## OH-terminated m-HfO₂(001) (7.6 bridging OH nm⁻²), Cl atom (in Cl5Si2; bonded to Si, and to Hf of the surface) of the adsorbed product of the step O-H* + Si2Cl6 → O-Si(SiCl3)Cl2* + HCl (SiCl3 = trichlorosilyl), θ = 0.95 nm⁻²
HSE06 ΔSCF on r2SCAN+rVV10 geometries results
remark: its lab check passed, but had no case like this; the product may have lower forms
Cl 2p3/2 binding energy (referenced to the vacuum level of the adsorbate-free surface, calibrated to one measured line): 204.67 eV